Calculated properties

1. adsorbed NH2 on a hydroxylated rutile SnO2(110) slab with 4.7 terminal OH and 4.7 bridging OH per square nanometre, coverage 0.78 per nm², reacted: NOH3 (with OH from the surface, on Sn): rev-vdW-DF2//r2SCAN+rVV10 (remark: not checked against measurements; electrons probably enter the slab's conduction band, so it's sensitive to the cell and method; depends on the slab's thickness; other products may be lower) reactive adsorption energy from the gas (negative if exothermic) -1.23 eV